{"compound": "tetragonal CaCu6Ge2", "space_group": "No. 123", "system": "compare: mixture", "method": "RPBE against the same mixture relaxed again", "energy in RPBE above the mixture of its competing phases [meV per atom]": 40}
{"compound": "tetragonal Cd4Te3Se", "space_group": "No. 121", "system": "substitutional I impurity at the Te site (I_Te)", "method": "a hydrogen-like model (on r²SCAN's band mass)", "remark": "a hydrogen-like estimate", "dopant donor level below the conduction-band bottom, by HSE06 [eV]": 0.01, "defect's deepest level by HSE06, from the nearer band edge [eV]": 0.01}
{"compound": "orthorhombic silicon monoselenide", "space_group": "No. 36", "method": "DFT (r2SCAN)", "shear modulus [GPa]": 16, "Young's modulus [GPa]": 38}
{"compound": "monoclinic Hg12Cd11BeO24", "space_group": "No. 12", "method": "r²SCANh", "formation energy [eV per atom]": -0.85}
{"compound": "Ti5Os", "space_group": "Cmmm", "system": "(131) surface", "method": "DFT (r2SCAN)", "work function [eV]": 4.30}
{"compound": "trigonal TlSnTe2", "space_group": "No. 164", "method": "r²SCAN+rVV10", "shear modulus [GPa]": 15, "Young's modulus [GPa]": 40}
{"compound": "LaRuSi2", "space_group": "P21/m", "method": "DFT (r2SCAN)", "bulk modulus [GPa]": 125}
{"compound": "tetragonal Mg4NiRh", "space_group": "No. 97", "system": "(1 0 1)-oriented surface, spin polarisation off", "method": "r²SCAN+rVV10", "surface energy [J/m²]": 1.35}
{"compound": "ThMo2Ge2C", "space_group": "P4/mbm", "system": "(102) surface", "method": "r²SCAN+rVV10", "surface energy [J/m²]": 2.00}
{"compound": "rhombohedral NaBa3PdO6", "space_group": "No. 167", "method": "DFT (r2SCAN)", "elongation of the equilibrium shape": 1.06, "flatness of the equilibrium shape": 1, "share of the equilibrium shape on its main form of face [%]": 45, "mean surface energy of the equilibrium shape [J/m²]": 0.863, "formation energy of a 5 nm particle [eV per atom]": -1.947, "sphericity of the equilibrium shape": 0.95}
{"compound": "orthorhombic HfTiRe", "space_group": "No. 74", "method": "DFT (r2SCAN)", "formation energy [eV per atom]": -0.37}
{"compound": "orthorhombic Zr3GeO", "space_group": "No. 63", "system": "(1 3 0)-oriented surface", "method": "DFT (r2SCAN)", "surface energy [J/m²]": 1.42}